DFT-r2SCAN predicts that interstitial vanadium in α-quartz SiO₂ (P3₂21) (lowest-energy state along the hop path) (remark: the supercell may bias an open shell's anisotropy; not checked against measurements) has a lowest diagonal component of the elastic dipole tensor in its principal axes, for charge state +2 and a Fermi level at the valence band edge (positive if it swells the crystal) of -0.8 eV, an intermediate principal double-force moment of the defect (elastic dipole, positive = expansive), charge +2, Fermi level at the top of the valence band of 0.6 eV and a largest principal elastic dipole component, q = +2, Fermi level referenced to and set at the VBM (positive sign for lattice dilation) of 5.5 eV. DFT-PBEsol predicts that W replacing Mo in C11b MoSi₂ (remark: not checked against measurements) has a P_min, lowest principal value of the elastic dipole tensor Pij (P > 0 for expansion) of 0.1 eV, a middle principal value of the elastic dipole tensor Pij (positive = expands the crystal) of 0.5 eV and a highest principal component of the elastic dipole tensor, P_max (positive for expansion of the host) of 0.5 eV. DFT-r2SCAN predicts that interstitial F in 4H-SiC (P63mc) (in its lowest form at each charge) (remark: not checked against measurements) has a lowest diagonal component of the elastic dipole tensor in its principal axes, for charge state -1 and a Fermi level at the valence band edge (positive if it swells the crystal) of 11.2 eV, an intermediate principal double-force moment of the defect (elastic dipole, positive = expansive), charge -1, Fermi level at the top of the valence band of 11.2 eV and a largest principal elastic dipole component, q = -1, Fermi level referenced to and set at the VBM (positive sign for lattice dilation) of 16.0 eV. DFT-HSE06 predicts that Sb replacing Si in sinoite (Si₂N₂O) (lowest-energy structure taken separately for each charge) (remark: not checked against measurements) has a lowest diagonal component of the elastic dipole tensor in its principal axes, for charge state -1 and a Fermi level at the valence band edge (positive if it swells the crystal) of 2.6 eV, an intermediate principal double-force moment of the defect (elastic dipole, positive = expansive), charge -1, Fermi level at the top of the valence band of 14.1 eV and a largest principal elastic dipole component, q = -1, Fermi level referenced to and set at the VBM (positive sign for lattice dilation) of 26.7 eV. DFT-PBEsol gives interstitial N in zincblende Si₀.₅Ge₀.₅ (atomically ordered alloy, minimum-energy site along the migration pathway) (remark: not checked against measurements) a lowest diagonal component of the elastic dipole tensor in its principal axes, for charge state -1 and a Fermi level at the valence band edge (positive if it swells the crystal) of -0.7 eV, an intermediate principal double-force moment of the defect (elastic dipole, positive = expansive), charge -1, Fermi level at the top of the valence band of 1.7 eV and a largest principal elastic dipole component, q = -1, Fermi level referenced to and set at the VBM (positive sign for lattice dilation) of 8.0 eV. DFT-r2SCAN predicts that interstitial Ge in ordered Hf₀.₅Zr₀.₅O₂ (Pc) (atomically ordered alloy, minimum-energy site along the migration pathway) (remark: a rival form or path lies close; not checked against measurements) has a lowest principal value of the force dipole tensor at defect charge q = 0 (positive when it dilates the crystal) of 8.6 eV, a P2 (q = 0), elastic dipole tensor eigenvalue with P1 ≤ P2 ≤ P3 (positive for expansion) of 20.8 eV and a maximum eigenvalue of the elastic dipole tensor Pij for q = 0 (positive = expansive) of 32.8 eV. DFT-HSE06 gives Cu on In's site in zinc-blende InP (F-43m) (in its lowest form at each charge) a lowest diagonal component of the elastic dipole tensor in its principal axes, for charge state -1 and a Fermi level at the valence band edge (positive if it swells the crystal) of -9.9 eV, an intermediate principal double-force moment of the defect (elastic dipole, positive = expansive), charge -1, Fermi level at the top of the valence band of -5.8 eV and a largest principal elastic dipole component, q = -1, Fermi level referenced to and set at the VBM (positive sign for lattice dilation) of -5.8 eV. DFT-r2SCAN predicts that interstitial H next to Y replacing Al in wurtzite AlN (lowest-energy structure taken separately for each charge) (remark: not checked against measurements) has a lowest diagonal component of the elastic dipole tensor in its principal axes, for charge state -1 and a Fermi level at the valence band edge (positive if it swells the crystal) of 14.0 eV, an intermediate principal double-force moment of the defect (elastic dipole, positive = expansive), charge -1, Fermi level at the top of the valence band of 22.4 eV and a largest principal elastic dipole component, q = -1, Fermi level referenced to and set at the VBM (positive sign for lattice dilation) of 29.0 eV. DFT-HSE06 gives an O monovacancy next to N replacing O in monoclinic HfO₂ (P2₁/c) (lowest-energy structure taken separately for each charge) (remark: the supercell may bias an open shell's anisotropy; not checked against measurements) a lowest principal value of the force dipole tensor at defect charge q = 0 (positive when it dilates the crystal) of -1.4 eV, a P2 (q = 0), elastic dipole tensor eigenvalue with P1 ≤ P2 ≤ P3 (positive for expansion) of -0.9 eV and a maximum eigenvalue of the elastic dipole tensor Pij for q = 0 (positive = expansive) of 0.9 eV. DFT-HSE06 gives an O monovacancy next to B replacing Mg in MgO (Fm-3m) (lowest-energy structure taken separately for each charge) (remark: not checked against measurements) a lowest diagonal component of the elastic dipole tensor in its principal axes, for charge state +1 and a Fermi level at the valence band edge (positive if it swells the crystal) of 0.3 eV, an intermediate principal double-force moment of the defect (elastic dipole, positive = expansive), charge +1, Fermi level at the top of the valence band of 2.0 eV and a largest principal elastic dipole component, q = +1, Fermi level referenced to and set at the VBM (positive sign for lattice dilation) of 8.4 eV. DFT-r2SCAN predicts that an O monovacancy next to N replacing O in α-Al₂O₃ (lowest-energy state along the hop path) (remark: a rival form or path lies close; a doubtful electronic state; not checked against measurements) has a lowest diagonal component of the elastic dipole tensor in its principal axes, for charge state -1 and a Fermi level at the valence band edge (positive if it swells the crystal) of -3.0 eV, an intermediate principal double-force moment of the defect (elastic dipole, positive = expansive), charge -1, Fermi level at the top of the valence band of 3.2 eV and a largest principal elastic dipole component, q = -1, Fermi level referenced to and set at the VBM (positive sign for lattice dilation) of 8.5 eV. DFT-r2SCAN predicts that a N self-interstitial next to B replacing Ga in wurtzite GaN (P6₃mc) (lowest-energy structure taken separately for each charge) (remark: not checked against measurements) has a lowest diagonal component of the elastic dipole tensor in its principal axes, for charge state -1 and a Fermi level at the valence band edge (positive if it swells the crystal) of -8.1 eV, an intermediate principal double-force moment of the defect (elastic dipole, positive = expansive), charge -1, Fermi level at the top of the valence band of -7.8 eV and a largest principal elastic dipole component, q = -1, Fermi level referenced to and set at the VBM (positive sign for lattice dilation) of 12.5 eV. DFT-r2SCAN predicts that a Ga monovacancy next to Ti replacing Ga in zincblende GaAs (lowest-energy state along the hop path) (remark: a rival form or path lies close; this method missed its lab check) has a lowest diagonal component of the elastic dipole tensor in its principal axes, for charge state -2 and a Fermi level at the valence band edge (positive if it swells the crystal) of -5.7 eV, an intermediate principal double-force moment of the defect (elastic dipole, positive = expansive), charge -2, Fermi level at the top of the valence band of -4.0 eV and a largest principal elastic dipole component, q = -2, Fermi level referenced to and set at the VBM (positive sign for lattice dilation) of -3.1 eV. DD-r²SCAN predicts that Ca on Zr's site in monoclinic ZrO2 (P21/c) (in its lowest form at each charge) (remark: not checked against measurements) has a lowest diagonal component of the elastic dipole tensor in its principal axes, for charge state -2 and a Fermi level at the valence band edge (positive if it swells the crystal) of 6.0 eV, an intermediate principal double-force moment of the defect (elastic dipole, positive = expansive), charge -2, Fermi level at the top of the valence band of 9.6 eV and a largest principal elastic dipole component, q = -2, Fermi level referenced to and set at the VBM (positive sign for lattice dilation) of 17.4 eV. DFT-HSE06 predicts that interstitial Pt in Si-I (lowest-energy structure taken separately for each charge) has a lowest principal value of the force dipole tensor at defect charge q = 0 (positive when it dilates the crystal) of 7.6 eV, a P2 (q = 0), elastic dipole tensor eigenvalue with P1 ≤ P2 ≤ P3 (positive for expansion) of 8.8 eV and a maximum eigenvalue of the elastic dipole tensor Pij for q = 0 (positive = expansive) of 8.8 eV. HSEsol gives a Zn monovacancy next to Al replacing Zn in B4 ZnO (lowest-energy structure taken separately for each charge) (remark: not checked against measurements) a lowest principal value of the force dipole tensor at defect charge q = 0 (positive when it dilates the crystal) of -2.1 eV, a P2 (q = 0), elastic dipole tensor eigenvalue with P1 ≤ P2 ≤ P3 (positive for expansion) of -1.8 eV and a maximum eigenvalue of the elastic dipole tensor Pij for q = 0 (positive = expansive) of 0.1 eV. DFT-HSE06 gives interstitial C in BN (F-43m) (in the lowest form on its migration path) (remark: a rival form or path lies close; not checked against measurements) a lowest principal value of the force dipole tensor at defect charge q = 0 (positive when it dilates the crystal) of 12.4 eV, a P2 (q = 0), elastic dipole tensor eigenvalue with P1 ≤ P2 ≤ P3 (positive for expansion) of 28.4 eV and a maximum eigenvalue of the elastic dipole tensor Pij for q = 0 (positive = expansive) of 44.9 eV. DFT-r2SCAN gives vanadium replacing Si in beta-Si₃N₄ (lowest-energy structure taken separately for each charge) (remark: not checked against measurements) a lowest diagonal component of the elastic dipole tensor in its principal axes, for charge state +1 and a Fermi level at the valence band edge (positive if it swells the crystal) of 4.6 eV, an intermediate principal double-force moment of the defect (elastic dipole, positive = expansive), charge +1, Fermi level at the top of the valence band of 6.8 eV and a largest principal elastic dipole component, q = +1, Fermi level referenced to and set at the VBM (positive sign for lattice dilation) of 8.0 eV. DFT-r2SCAN gives a Co monovacancy next to Ti replacing Co in fluorite-type CoSi₂ (lowest-energy state along the hop path) (remark: not checked against measurements) a P_min, lowest principal value of the elastic dipole tensor Pij (P > 0 for expansion) of 4.6 eV, a middle principal value of the elastic dipole tensor Pij (positive = expands the crystal) of 6.8 eV and a highest principal component of the elastic dipole tensor, P_max (positive for expansion of the host) of 7.2 eV. DFT-HSE06 gives As replacing O in bixbyite In₂O₃ (Ia-3) (lowest-energy structure taken separately for each charge) (remark: not checked against measurements) a lowest diagonal component of the elastic dipole tensor in its principal axes, for charge state +1 and a Fermi level at the valence band edge (positive if it swells the crystal) of 11.3 eV, an intermediate principal double-force moment of the defect (elastic dipole, positive = expansive), charge +1, Fermi level at the top of the valence band of 17.5 eV and a largest principal elastic dipole component, q = +1, Fermi level referenced to and set at the VBM (positive sign for lattice dilation) of 29.8 eV. DD-r²SCAN gives Sn replacing La in A-La₂O₃ (lowest-energy structure taken separately for each charge) (remark: not checked against measurements) a lowest diagonal component of the elastic dipole tensor in its principal axes, for charge state +1 and a Fermi level at the valence band edge (positive if it swells the crystal) of -7.8 eV, an intermediate principal double-force moment of the defect (elastic dipole, positive = expansive), charge +1, Fermi level at the top of the valence band of -7.8 eV and a largest principal elastic dipole component, q = +1, Fermi level referenced to and set at the VBM (positive sign for lattice dilation) of 1.2 eV. DD-r²SCAN gives interstitial H next to an O monovacancy in cubic Sc₂O₃ (lowest-energy structure taken separately for each charge) (remark: not checked against measurements) a lowest diagonal component of the elastic dipole tensor in its principal axes, for charge state -1 and a Fermi level at the valence band edge (positive if it swells the crystal) of 1.8 eV, an intermediate principal double-force moment of the defect (elastic dipole, positive = expansive), charge -1, Fermi level at the top of the valence band of 2.7 eV and a largest principal elastic dipole component, q = -1, Fermi level referenced to and set at the VBM (positive sign for lattice dilation) of 5.6 eV. DFT-PBEsol predicts that Sc replacing Ni in B31 NiSi (remark: not checked against measurements) has a P_min, lowest principal value of the elastic dipole tensor Pij (P > 0 for expansion) of 13.7 eV, a middle principal value of the elastic dipole tensor Pij (positive = expands the crystal) of 14.9 eV and a highest principal component of the elastic dipole tensor, P_max (positive for expansion of the host) of 15.5 eV. DD-r²SCAN predicts that O replacing F in fluorite CaF₂ (lowest-energy structure taken separately for each charge) (remark: a doubtful state; not checked against measurements) has a lowest diagonal component of the elastic dipole tensor in its principal axes, for charge state +1 and a Fermi level at the valence band edge (positive if it swells the crystal) of 0.4 eV, an intermediate principal double-force moment of the defect (elastic dipole, positive = expansive), charge +1, Fermi level at the top of the valence band of 4.2 eV and a largest principal elastic dipole component, q = +1, Fermi level referenced to and set at the VBM (positive sign for lattice dilation) of 7.6 eV. DD-r²SCAN gives a vacancy of P next to interstitial H in zinc-blende GaP (F-43m) (in its lowest form at each charge) (remark: not checked against measurements) a lowest diagonal component of the elastic dipole tensor in its principal axes, for charge state -1 and a Fermi level at the valence band edge (positive if it swells the crystal) of -16.6 eV, an intermediate principal double-force moment of the defect (elastic dipole, positive = expansive), charge -1, Fermi level at the top of the valence band of -3.9 eV and a largest principal elastic dipole component, q = -1, Fermi level referenced to and set at the VBM (positive sign for lattice dilation) of 2.3 eV. DFT-HSE06 gives Ti on Ga's site in β-Ga2O3 (C2/m) (in its lowest form at each charge) (remark: not checked against measurements) a lowest diagonal component of the elastic dipole tensor in its principal axes, for charge state +1 and a Fermi level at the valence band edge (positive if it swells the crystal) of 0.6 eV, an intermediate principal double-force moment of the defect (elastic dipole, positive = expansive), charge +1, Fermi level at the top of the valence band of 1.3 eV and a largest principal elastic dipole component, q = +1, Fermi level referenced to and set at the VBM (positive sign for lattice dilation) of 1.8 eV. DFT-r2SCAN predicts that Be replacing Ta in θ-TaN (remark: not checked against measurements) has a P_min, lowest principal value of the elastic dipole tensor Pij (P > 0 for expansion) of -6.4 eV, a middle principal value of the elastic dipole tensor Pij (positive = expands the crystal) of -6.4 eV and a highest principal component of the elastic dipole tensor, P_max (positive for expansion of the host) of -5.9 eV. DFT-PBEsol predicts that a vacancy of Ti in C54 TiSi2 (Fddd) (remark: not checked against measurements) has a P_min, lowest principal value of the elastic dipole tensor Pij (P > 0 for expansion) of -5.4 eV, a middle principal value of the elastic dipole tensor Pij (positive = expands the crystal) of -2.3 eV and a highest principal component of the elastic dipole tensor, P_max (positive for expansion of the host) of -1.9 eV. DFT-r2SCAN gives a monovacancy in hexagonal close-packed Ti (lowest-energy state along the hop path) (remark: the same calculation in PBEsol missed its lab check) a P_min, lowest principal value of the elastic dipole tensor Pij (P > 0 for expansion) of -6.9 eV, a middle principal value of the elastic dipole tensor Pij (positive = expands the crystal) of -3.8 eV and a highest principal component of the elastic dipole tensor, P_max (positive for expansion of the host) of -3.8 eV. HSEsol gives interstitial H next to In replacing Sn in tetragonal rutile SnO₂ (lowest-energy structure taken separately for each charge) (remark: not checked against measurements) a lowest principal value of the force dipole tensor at defect charge q = 0 (positive when it dilates the crystal) of 4.7 eV, a P2 (q = 0), elastic dipole tensor eigenvalue with P1 ≤ P2 ≤ P3 (positive for expansion) of 7.9 eV and a maximum eigenvalue of the elastic dipole tensor Pij for q = 0 (positive = expansive) of 10.9 eV. DFT-r2SCAN gives Al on Y's site in cubic Y2O3 (Ia-3) (in its lowest form at each charge) (remark: the supercell may bias an open shell's anisotropy; unreliable, as a carrier is only weakly bound; not checked against measurements) a lowest diagonal component of the elastic dipole tensor in its principal axes, for charge state -1 and a Fermi level at the valence band edge (positive if it swells the crystal) of -12.2 eV, an intermediate principal double-force moment of the defect (elastic dipole, positive = expansive), charge -1, Fermi level at the top of the valence band of -9.1 eV and a largest principal elastic dipole component, q = -1, Fermi level referenced to and set at the VBM (positive sign for lattice dilation) of -6.2 eV. DFT-PBEsol predicts that interstitial H in rocksalt TiC (lowest-energy state along the hop path) (remark: a doubtful electronic state; not checked against measurements) has a P_min, lowest principal value of the elastic dipole tensor Pij (P > 0 for expansion) of 2.0 eV, a middle principal value of the elastic dipole tensor Pij (positive = expands the crystal) of 5.3 eV and a highest principal component of the elastic dipole tensor, P_max (positive for expansion of the host) of 5.3 eV.